Computed values

A neutral Bi-on-Te antisite in a sheet of Bi2Te2Se (35-atom cell) was studied in TPSS, where its total spin magnetic moment of the cell equals 0.992 μB and its largest atomic spin magnetic moment equals 0.145 μB.